First-principles data

compound & symmetry & system & theory & result \\
\hline
orthorhombic SiS$_{2}$ & - & - & r²SCAN+D3(BJ) & lowest optical phonon at the zone centre (negative if imaginary) 81.12 cm⁻¹ \\
TaTiC & #160 & - & HSE06 & lowest optical phonon at the zone centre (negative if imaginary) 200.1 cm⁻¹ \\
In4Al3P7 & R3m & - & PBEsol & lowest optical phonon at the zone centre (negative if imaginary) 33.33 cm⁻¹ \\
PSeCl & #11 & - & rVV10 & lowest optical phonon at the zone centre (negative if imaginary) -69.61 cm⁻¹ \\
Sc$_{2}$PN & #123 & - & r2SCAN & lowest optical phonon at the zone centre (negative if imaginary) -196.1 cm⁻¹ \\
Pb$_{4}$SSe$_{2}$Te & #160 & at p = 6 GPa & GFN1-xTB (tight binding) & lowest optical phonon at the zone centre (negative if imaginary) 45.92 cm⁻¹ \\
RhLa$_{2}$ & #166 & -2.4% biaxial strain parallel to (0001), zero out-of-plane strain & r2SCAN & lowest optical phonon at the zone centre (negative if imaginary) 58.45 cm⁻¹ \\
Pb$_{3}$La$_{4}$GeO$_{4}$ & #107 & - & r2SCAN & lowest optical phonon at the zone centre (negative if imaginary) 35.03 cm⁻¹ \\
NiPtCo$_{2}$Cu$_{2}$ & #123 & -1% equibiaxial strain in (001) & EAM (force field) & lowest optical phonon at the zone centre (negative if imaginary) 75.21 cm⁻¹ \\
Bi$_{2}$SrO$_{4}$ & #12 & - & PBEsol & lowest optical phonon at the zone centre (negative if imaginary) 61.82 cm⁻¹; mean electronic relative permittivity 4.855; long-wavelength refractive index (mean over directions) 2.203 \\
Zn$_{2}$CaSrSi$_{2}$ & #164 & - & MACE-MPA-0 (machine-learned potential) & lowest optical phonon at the zone centre (negative if imaginary) 85.95 cm⁻¹ \\
RhSi$_{2}$ & #225 & - & HISS & lowest optical phonon at the zone centre (negative if imaginary) 295.2 cm⁻¹ \\